Relaxed structures from a DFT study of the aqueous equilibrium [Mn(SO4)(H2O)5] ⇌ [Mn(SO4)(OH)(H2O)4]⁻ + H⁺; ligand, in any protonation state: sulfate

They can include metastable forms and fragments. Learned potentials proposed many of the starting structures.

A dissolved species (7 H, 1 Mn, 8 O and 1 S atoms, charge -1, sextet), relaxed in B3LYP-D4 in a continuum of water:
17
pbc="F F F"
Mn -0.341 -0.71 -0.594
O 0.754 1.035 -1.276
S 1.339 2.106 -0.385
O 2.298 1.448 0.548
O 0.221 2.713 0.393
O 2.015 3.116 -1.208
O -0.826 -1.641 -2.279
O 1.449 -1.083 0.64
O -1.329 -2.314 0.668
O -1.593 0.756 0.483
H -0.593 -1.178 -3.095
H -1.863 0.514 1.383
H -1.542 -2.069 1.583
H 1.886 -0.191 0.733
H -1.027 1.573 0.567
H 1.312 -1.416 1.54
H -2.158 -2.659 0.3

A dissolved species (9 H, 1 Mn, 9 O and 1 S atoms, charge -1, sextet), relaxed in B3LYP-D4 in a continuum of water:
20
pbc="F F F"
Mn -0.593 0.098 0.116
O 0.239 0.536 -1.81
S 1.71 0.64 -2.145
O 2.353 -0.658 -1.792
O 1.864 0.932 -3.575
O 2.294 1.728 -1.31
O -1.805 -1.648 -0.674
O -1.303 -0.351 2.436
O 0.846 1.638 0.948
O -2.335 1.115 0.49
O 0.994 -1.474 0.376
H -2.757 -1.601 -0.487
H -1.528 -2.528 -0.371
H -1.759 -1.2 2.534
H -1.967 0.259 2.018
H 1.366 1.355 1.716
H 1.5 1.769 0.209
H -2.261 2.079 0.517
H 1.619 -1.294 -0.378
H 1.524 -1.392 1.183

A dissolved species (5 H, 1 Mn, 7 O and 1 S atoms, charge -1, sextet), relaxed in B3LYP-D4 in a continuum of water:
14
pbc="F F F"
Mn -0.134 1.047 -0.297
O -1.214 -0.454 0.579
S -0.862 -1.621 1.491
O -1.624 -2.797 1.044
O 0.606 -1.869 1.362
O -1.201 -1.245 2.874
O -0.42 2.977 -0.234
O -0.146 0.409 -2.378
O 1.769 0.271 0.384
H -1.153 3.298 0.31
H 0.257 0.992 -3.043
H 1.5 -0.611 0.777
H 0.179 -0.484 -2.579
H 2.443 0.086 -0.289

A dissolved species (9 H, 1 Mn, 9 O and 1 S atoms, charge -1, sextet), relaxed in B3LYP-D4 in a continuum of water:
20
pbc="F F F"
Mn -0.559 0.191 0.154
O 0.245 0.59 -1.793
S 1.71 0.608 -2.167
O 2.282 -0.73 -1.843
O 1.842 0.903 -3.599
O 2.381 1.65 -1.341
O -1.891 -1.461 -0.654
O -1.17 -0.24 2.51
O 0.983 1.643 0.953
O -2.16 1.369 0.661
O 0.944 -1.473 0.36
H -2.787 -1.479 -0.282
H -1.548 -2.362 -0.536
H -1.632 -1.085 2.624
H -1.843 0.378 2.12
H 1.623 1.74 0.197
H 1.507 1.325 1.704
H -2.986 1.185 0.193
H 1.557 -1.326 -0.411
H 1.501 -1.426 1.152

A dissolved species (9 H, 1 Mn, 9 O and 1 S atoms, charge -1, sextet), relaxed in B3LYP-D4 in a continuum of water:
20
pbc="F F F"
Mn 0.535 -0.401 0.205
O -1.278 0.711 0.604
S -2.422 0.93 -0.355
O -2.922 -0.407 -0.786
O -1.894 1.668 -1.538
O -3.481 1.696 0.314
O 0.601 0.701 -1.782
O 0.193 -1.267 2.272
O 2.463 -1.088 0.182
O 1.937 1.312 1.236
O -0.755 -1.972 -0.733
H 2.07 2.089 0.671
H 0.994 -1.475 2.778
H 2.859 -1.205 -0.693
H -1.636 -1.518 -0.845
H 1.28 1.391 -1.833
H -0.344 -0.712 2.86
H -0.486 -2.253 -1.621
H 2.561 0.626 0.892
H -0.274 1.172 -1.827

A dissolved species (7 H, 1 Mn, 8 O and 1 S atoms, charge -1, sextet), relaxed in B3LYP-D4 in a continuum of water:
17
pbc="F F F"
Mn 0.333 -0.589 0.763
O -1.17 0.866 0.355
S -1.226 1.729 -0.887
O -2.446 2.542 -0.859
O -0.008 2.587 -0.9
O -1.211 0.824 -2.072
O -1.413 -2.004 1.08
O 1.313 -1.415 2.275
O 0.409 -1.186 -1.365
O 1.85 1.036 0.27
H 2.186 -1.043 2.46
H 1.296 1.745 -0.155
H -1.193 -2.942 1.195
H 1.278 -1.117 -1.789
H -2.087 -1.982 0.382
H 2.255 1.446 1.05
H -0.164 -0.498 -1.804

A dissolved species (5 H, 1 Mn, 7 O and 1 S atoms, charge -1, sextet), relaxed in B3LYP-D4 in a continuum of water:
14
pbc="F F F"
Mn -0.242 -1.151 -0.582
O -0.851 0.774 -1.104
S -0.478 2.016 -0.311
O -1.081 3.189 -0.948
O -0.986 1.832 1.077
O 1.007 2.11 -0.295
O -0.919 -0.814 1.46
O 1.805 -0.442 -0.376
O -0.676 -2.789 -1.536
H -0.974 0.18 1.525
H -0.344 -1.108 2.183
H 1.71 0.547 -0.293
H 2.314 -0.738 0.395
H -0.286 -3.607 -1.196

A dissolved species (9 H, 1 Mn, 9 O and 1 S atoms, charge -1, sextet), relaxed in B3LYP-D4 in a continuum of water:
20
pbc="F F F"
Mn 0.374 -0.057 -0.496
O 1.23 0.217 1.452
S 0.49 0.667 2.692
O 1.414 0.691 3.831
O -0.628 -0.29 2.931
O -0.066 2.024 2.424
O -1.438 -0.971 0.474
O 1.05 -2.215 -0.615
O 1.633 0.416 -2.043
O -0.56 1.989 -0.216
O -0.856 -0.229 -2.651
H -0.482 2.149 0.763
H -1.295 -0.781 1.441
H -2.281 -0.552 0.244
H 0.351 -2.876 -0.487
H 1.498 -2.472 -1.437
H 1.913 1.341 -2.091
H -1.506 2.048 -0.42
H 0.083 0.045 -2.828
H -0.922 -1.143 -2.966

A dissolved species with 12 outer waters (33 H, 1 Mn, 21 O and 1 S atoms, charge -1, sextet), relaxed in B3LYP-D4 in a continuum of water:
56
pbc="F F F"
Mn -0.502 0.182 1.139
O -0.292 0.554 -1.033
S 0.983 0.482 -1.8
O 1.508 -0.918 -1.7
O 0.745 0.828 -3.215
O 1.963 1.424 -1.199
O -1.956 -1.478 0.566
O -0.579 -0.524 3.267
O 1.206 1.66 1.453
O -2.032 1.576 1.402
O 1.21 -1.36 0.996
H -2.832 -1.033 0.461
H -2.034 -2.096 1.329
H -0.952 -1.433 3.276
H -1.236 0.06 3.718
H 1.536 1.776 0.532
H 1.949 1.203 1.9
H -1.928 2.364 0.842
H 1.464 -1.35 0.045
H 2.001 -1.012 1.476
O 4.099 -1.322 -2.476
H 3.153 -1.293 -2.194
H 4.313 -2.262 -2.578
O 3.175 0.295 -4.702
H 3.621 -0.29 -4.058
H 2.327 0.515 -4.265
O -1.538 -3.097 2.734
H -0.859 -3.589 2.203
H -2.087 -3.763 3.172
O -2.293 1.49 4
H -2.264 1.643 3.002
H -3.213 1.26 4.199
O 3.332 -0.055 2.081
H 3.951 -0.313 2.78
H 3.871 0.099 1.26
O -3.986 0.305 0.339
H -4.784 0.323 0.888
H -3.276 0.871 0.826
O 0.417 -3.997 1.064
H 0.849 -3.12 1.182
H 0.029 -3.895 0.169
O 4.431 0.524 -0.328
H 4.57 -0.22 -0.948
H 3.582 0.91 -0.647
O -0.593 -2.903 -1.415
H 0.143 -2.29 -1.612
H -1.165 -2.388 -0.804
O -0.274 3.508 -3.269
H -0.804 3.533 -2.444
H 0.081 2.596 -3.306
O -3.737 1.778 -1.939
H -3.957 1.221 -1.15
H -4.577 2.169 -2.219
O -1.876 3.518 -0.922
H -2.6 2.947 -1.286
H -2.284 4.387 -0.792

A dissolved species with 12 outer waters (33 H, 1 Mn, 21 O and 1 S atoms, charge -1, sextet), relaxed in B3LYP-D4 in a continuum of water:
56
pbc="F F F"
Mn -0.112 0.791 0.811
O 0.669 1.387 -1.19
S 2.05 1.151 -1.743
O 2.306 -0.33 -1.688
O 2.1 1.609 -3.14
O 3.033 1.852 -0.894
O -1.518 -0.611 -0.268
O -0.395 0.038 2.979
O 1.644 2.047 1.502
O -1.527 2.235 1.156
O 1.234 -1.055 0.699
H -2.471 -0.325 -0.287
H -1.481 -1.511 0.126
H -0.716 -0.897 3.119
H -1.056 0.604 3.408
H 2.317 2.025 0.786
H 2.056 1.674 2.311
H -2.38 1.837 1.383
H 1.675 -0.962 -0.179
H 1.975 -1.162 1.346
O -4.035 0.342 -0.32
H -4.683 -0.21 -0.783
H -3.949 1.166 -0.876
O 0.095 0.265 -4.703
H -0.08 -0.465 -4.07
H 0.863 0.724 -4.301
O 4.612 -1.118 -0.197
H 3.868 -0.819 -0.758
H 4.236 -1.141 0.705
O -0.636 -3.041 0.737
H 0.152 -2.446 0.711
H -0.577 -3.588 -0.081
O -1.311 -2.466 3.295
H -0.792 -2.992 3.923
H -1.121 -2.856 2.409
O -0.089 -1.561 -2.533
H -0.672 -1.159 -1.85
H 0.808 -1.251 -2.277
O -1.277 2.109 -3.032
H -1.015 1.507 -3.758
H -0.619 1.904 -2.329
O -2.31 4.312 -0.164
H -1.97 3.52 0.387
H -2.778 4.881 0.464
O 2.144 0.632 3.835
H 2.239 0.921 4.755
H 1.196 0.383 3.711
O -3.675 2.565 -1.815
H -2.875 2.326 -2.345
H -3.327 3.261 -1.207
O 3.361 -1.295 2.387
H 3.046 -0.629 3.048
H 3.408 -2.139 2.861
O -0.31 -4.191 -1.758
H -0.232 -3.278 -2.134
H -1.096 -4.572 -2.176

A dissolved species with 12 outer waters (31 H, 1 Mn, 20 O and 1 S atoms, charge -1, sextet), relaxed in B3LYP-D4 in a continuum of water:
53
pbc="F F F"
Mn -0.635 0.182 -0.864
O 0.596 1.901 -1.505
S 1.379 2.828 -0.606
O 2.366 2.003 0.143
O 0.418 3.464 0.333
O 2.06 3.842 -1.423
O -1.008 -0.539 -2.712
O 1.117 -0.414 0.284
O -1.775 -1.335 0.27
O -1.703 1.665 0.341
H -0.497 -0.093 -3.407
H -1.76 1.327 1.269
H -2.195 -1.01 1.081
H 1.73 0.36 0.315
H -1.106 2.446 0.387
H 0.896 -0.648 1.23
H -2.45 -1.88 -0.215
O -3.411 -2.799 -1.277
H -3.62 -2.136 -1.988
H -4.259 -3.148 -0.967
O -1.528 0.657 2.857
H -2.226 0.433 3.49
H -0.865 -0.081 2.89
O 2.685 2.03 2.921
H 1.78 2.358 3.138
H 2.669 2.01 1.939
O 0.869 1.453 -4.19
H 0.238 2.022 -4.656
H 0.76 1.683 -3.237
O 0.449 -1.164 2.754
H 0.37 -2.137 2.593
H 1.26 -1.011 3.302
O -3.55 -0.918 -3.203
H -2.573 -0.697 -3.06
H -4.034 -0.118 -2.952
O -0.753 -3.174 -2.428
H -1.616 -3.362 -2.015
H -0.801 -2.189 -2.608
O 0.087 2.968 3.077
H 0.189 3.186 2.125
H -0.507 2.186 3.083
O 0.274 -3.784 1.975
H 0.575 -3.62 1.043
H -0.652 -4.059 1.895
O 2.702 -0.423 4.087
H 2.764 0.464 3.642
H 3.49 -0.908 3.798
O 1.218 -3.141 -0.51
H 1.327 -2.183 -0.338
H 0.503 -3.188 -1.194
O 3.277 2.971 -3.816
H 2.539 2.409 -4.128
H 2.937 3.313 -2.961

A dissolved species with 12 outer waters (31 H, 1 Mn, 20 O and 1 S atoms, charge -1, sextet), relaxed in B3LYP-D4 in a continuum of water:
53
pbc="F F F"
Mn -0.827 -0.216 -0.516
O -0.302 1.852 -0.992
S 0.427 2.791 -0.06
O 1.797 2.245 0.143
O -0.309 2.817 1.229
O 0.486 4.131 -0.66
O -1.678 -1.009 -2.151
O 1.245 -0.415 0.137
O -1.192 -2.131 0.604
O -2.106 0.726 1.027
H -1.974 -0.426 -2.877
H -2.046 0.192 1.846
H -1.309 -1.918 1.551
H 1.654 0.482 0.18
H -1.639 1.569 1.233
H 1.366 -0.841 1.031
H -2.051 -2.478 0.265
O -3.394 -2.636 -0.973
H -2.83 -2.025 -1.539
H -3.406 -3.484 -1.441
O -0.219 -3.048 -2.933
H -0.8 -2.264 -2.668
H -0.73 -3.833 -2.688
O 1.977 -2.718 -1.309
H 1.811 -1.837 -0.911
H 1.193 -2.873 -1.894
O 0.102 1.385 3.622
H 0.061 1.884 2.778
H 1.047 1.11 3.722
O 2.686 0.439 3.81
H 3.113 1.063 3.177
H 2.47 -0.367 3.297
O -1.173 -0.924 3.164
H -0.714 -0.067 3.406
H -1.656 -1.203 3.956
O 1.855 -4.058 1.071
H 1.059 -4.61 1.087
H 1.866 -3.649 0.166
O 1.5 -1.727 2.462
H 0.585 -1.675 2.803
H 1.603 -2.627 2.061
O -0.364 2.356 -3.711
H -0.567 3.315 -3.647
H -0.26 2.101 -2.767
O -2.51 0.772 -4.267
H -2.37 0.366 -5.135
H -1.743 1.389 -4.145
O -0.767 5.026 -2.95
H -1.695 5.227 -2.757
H -0.383 4.742 -2.088
O 3.646 2.407 2.141
H 2.972 2.42 1.42
H 4.49 2.254 1.691
